First-principles data

crystal, space group, method, bulk modulus B [GPa]
ScNb4Ge3, "I4/mcm, #140", r2SCAN, 167
RbRh4Ge3, P4/mmm, r2SCAN+rVV10, 56
PbSn2O4, "P42/mbc, #135", r2SCAN, 52
Sc5Te8, "C2/m, #12", r2SCAN+rVV10, 39
CsHf2GeTe2, "P63/mmc, #194", r2SCAN+rVV10, 57
Sr3O2(OH)2, "R-3m, #166", r2SCAN+rVV10, 57
TaGeAs, C2/m, r2SCAN, 126
Ca7HgO8, Fm-3m, r2SCAN, 118